Computed values

We ran r2SCAN+rVV10 on orthorhombic CsBr₃ (Pnma, No. 62) and found that its vibrational free energy at 50 K is 12 meV atom⁻¹, its vibrational free energy at 100 K is 1 meV atom⁻¹, its vibrational free energy at 200 K is -36 meV atom⁻¹, its vibrational free energy at 298 K is -86 meV atom⁻¹, its vibrational free energy at 600 K is -283 meV atom⁻¹ and its vibrational free energy at 1000 K is -603 meV atom⁻¹.
We ran r2SCAN on trigonal ordered ZnSe₀.₈S₀.₂ (P3m1, No. 156) and found that its average on-site force constant of Zn is 102 N/m, its average on-site force constant of Se is 142 N/m and its average on-site force constant of S is 130 N/m.
When monoclinic Ag₂CuP₄O₁₂ (C2/c, No. 15) is calculated with r2SCAN and HSE06, the total (electronic + ionic) dielectric constant is 7.8.
We ran r2SCAN on K2MgMo2O8·2H2O (P-1) (at 300 K) and found that its wavenumber below which modes carry 50% of the heat in a polycrystal with 100 nm grains is 52 cm⁻¹ and its wavenumber below which modes carry 90% of the heat in a polycrystal with 100 nm grains is 152 cm⁻¹.
We ran r2SCAN+rVV10 on orthorhombic Ca(ClO₂)₂ (Ccce, No. 68) (at 300 kelvin) and found that its third-order anharmonic force in classically sampled thermal configurations as a percent of the harmonic force is 19, its 4ph percentage of the scattering rate of heat-carrying modes is 10 and its percent of lattice heat conduction due to interband phonon tunneling is 7.
We ran r2SCAN on orthorhombic Ca₂TiO₄ (Fddd, No. 70) and found that its wavenumber of the most intense infrared band is 690 cm⁻¹, its intensity of the strongest infrared line is 1128 km/mol, its total infrared intensity is 5011 km/mol and its highest polar LO phonon frequency is 821 cm⁻¹.
We ran r2SCAN+rVV10 on galena (PbS) and found that its E_form is -0.67 eV per atom. When PbS (Fm-3m) is measured, the formation enthalpy is -100 kJ/mol (298 K).
When BaGdAgS3 (Cmcm) is calculated with r2SCAN+rVV10, the vibrational free energy at 50 K is 28 meV atom⁻¹, the vibrational free energy at 100 K is 23 meV atom⁻¹, the vibrational free energy at 200 K is 2 meV atom⁻¹, the vibrational free energy at 298 K is -31 meV atom⁻¹, the vibrational free energy at 600 K is -175 meV atom⁻¹ and the vibrational free energy at 1000 K is -424 meV atom⁻¹.
We ran r2SCAN on trigonal InSiO₃ (P3̄1m, No. 162) and found that its mean LO phonon frequency ωLO is 76 meV.
When holes in tetragonal SrC2 (I4/mmm) is calculated with HSE06 + SOC, the Seebeck coefficient at 300 K and a carrier concentration of 1e+18 cm⁻³ is 695 μV/K, the Seebeck coefficient at 300 K and a carrier concentration of 1e+19 cm⁻³ is 497 μV/K, the Seebeck coefficient at 300 K and a carrier concentration of 1e+20 cm⁻³ is 301 μV/K and the Seebeck coefficient at 300 K and a carrier concentration of 1e+21 cm⁻³ is 125 μV/K.
When trigonal Na₃ScBr₆ (P3̄1c, No. 163) is calculated with r2SCAN+rVV10 (remark: without LO-TO splitting), the ω_max(Γ) is 292 cm⁻¹.
We ran r2SCAN on Tc5Si3 (I4/mcm) (remark: without LO-TO splitting) and found that its ω_max(Γ) is 535 cm⁻¹.